Simulation summary

Calculations on trigonal TiSnS4 (P-3m1, No. 164) with r²SCAN+D3(BJ) yield a lattice constant a of 3.544 Å, a lattice constant c of 11.64 Å, a density of 3.868 g/cm³, a mean distance to the nearest neighbour of 2.494 Å, a shortest distance from S to its first shell of neighbours of 2.451 Å and a longest distance from S to its first shell of neighbours of 2.538 Å.
With HSE, we obtain for orthorhombic Cs3AuI2 (Immm, No. 71) a lattice constant a of 5.442 Å, a lattice constant b of 7.729 Å, a lattice constant c of 16.36 Å, a density of 4.100 g/cm³, a mean distance to the nearest neighbour of 3.820 Å and a mean distance from I to its 6 nearest neighbours of 3.883 Å.
With HSE, we obtain for trigonal HfZr2C3 (P3m1, No. 156) (-0.8% biaxial strain parallel to (0001)) a lattice constant a of 3.549 Å, a lattice constant c of 8.829 Å, a density of 6.846 g/cm³, a mean distance to the nearest neighbour of 2.181 Å, a shortest distance from C to its first shell of neighbours of 2.177 Å and a longest distance from C to its first shell of neighbours of 2.200 Å.
Calculations on rhombohedral NiB4 (R-3m, No. 166) (+2% biaxial strain parallel to (0001)) with r²SCAN yield a lattice constant a of 2.961 Å, a lattice constant c of 14.78 Å, a density of 4.524 g/cm³, a mean distance to the nearest neighbour of 1.752 Å, a shortest distance from B to its first shell of neighbours of 1.681 Å and a longest distance from B to its first shell of neighbours of 2.096 Å.